| formula | case | method | remark | Rice-Wang change in the work of separation per solute atom (negative if embrittling) (solute at its most stable site on either fracture surface) [eV] | change in the work of separation per area (solute at its most stable site on either fracture surface) [J/m²] |
|---|---|---|---|---|---|
| Al-doped Σ3(110) twist grain boundary in bcc molybdenum | one segregated atom for every 0.84 nm² of boundary | r²SCAN | only its sign was checked against measurements | -0.80 | -0.15 |